Calculated properties

At the DFT-r2SCAN level, oxygen vacancy near the a-Al₂O₃/a-InGaZn₄O₇ interface (site in the amorphous InGaZn₄O₇ film, 5.0 Å off interface 1, bonds to 1 gallium and 3 zinc) (remark: one site in one model; one charge is only metastable; the glass itself may hold the carrier; includes a wider rearrangement of the stack; a lower structure may be missing; the same calculation in HSE06 missed its lab check) shows a (+2/+1) charge transition level above the VBM of amorphous InGaZn₄O₇ of 1.44 eV. At the HISS level, O-deficient site (V_O) with 2 H added, close to the a-HfO₂/a-InGaZn₄O₇ interface (at a depth of 1.0 Å in amorphous HfO₂ from interface 1) (remark: one site in one model; one charge is only metastable; a nearby site is lower; a lower state of another sort isn't counted; the same calculation in HSE06 missed its lab check) shows a (+2/+1) charge transition level above the VBM of amorphous InGaZn₄O₇ of 5.43 eV.